Calculated properties

Compound, Space group, Case, Theory, Ionization potential [eV]
Bi2OSe2, P4/nmm, "(100) surface, ending in Bi2OSe2 over Bi2OSe2, from the bulk band edges", HSE06 hybrid DFT, 5.18
Y2Si2O7, P21/m, "(001) surface, ending in half a plane of Y over O and 2 O, from the bulk band edges", r2SCAN meta-GGA, 5.30
monoclinic HfVO₄, C2/m, "(001)-oriented surface, terminated by O over O and HfV, from the bulk band edges", HSE06 hybrid DFT, 7.03
monoclinic InSiSe₃, C2/m, "(201̄)-oriented surface, terminated by Se over Se and In, from the bulk band edges", HSE06 hybrid DFT, 5.51